## F-43m GaAs host with tin incorporated at 3.12% of the arsenic lattice positions (6.9×10²⁰ cm⁻³), periodic dopants in charge state q = 0, undoped lattice parameters from r2SCAN, w/o SOC
HSE06 on r2SCAN geometries results
remark: not checked against measurements
unfolded-band spectral weight at kF: 66 %
proportion of the band's wavefunction weight on Sn sites at E = EF: 15 %
Fermi-surface band character from the original atom on the dopant site, before substitution: 2.3 %

## alpha-Al2O3 in R-3c, (Ca_Al–Vac_Al) defect complex, charge -3, spin 1/2, about C1 symmetry, nucleus: Al with 6 O at 1.79 to 1.99 Å, 1.79 Å from the atom with the most spin
DFT-HSE06 results
remark: the isotropic part lacks core polarization
isotropic component of the aluminum-27 hyperfine interaction: -18.7 MHz
²⁷Al anisotropic hyperfine constant b (A∥ = a + 2b): 1.54 MHz